With DFT (r2SCAN), we obtain for the (131) surface plane of DyNiGe2 (dysprosium nickel germanide) (space group Cmcm, no. 63) (without spin polarization) a work function of 4.14 eV.
With r²SCAN+U, scaled to measurement, we obtain for Sc2TiO5 (scandium titanium oxide) (space group C2/m, no. 12) a r2SCAN+U ²E → ⁴A₂ transition energy of Mn⁴⁺ of 1.81 eV.